{"compound": "underdense amorphous InGaZnO4 of density 5.53 g/cm³", "system": "O atom (neighbours Ga at 1.83 Å (which has 4 O), In at 2.03 Å (6 O), In at 2.13 Å (5 O); 3.92 Å from the defect) at interstitial H (charge -1; as H on metal; nearest metals Ga at 1.5 Å, Ga at 2.5 Å, Ga at 2.6 Å, Zn at 3.2 Å and Ga at 3.4 Å)", "method": "HSE06 ΔSCF on r2SCAN geometries", "remark": "not checked against measurements; a learned potential made the glass; usually not the lowest form at this charge; includes a lasting rearrangement of the glass; without the cell's charged background, about 0.2 eV higher per unit of positive charge", "XPS chemical shift ΔEb of the O 1s level relative to its mean in the defect-free film [eV]": -0.28}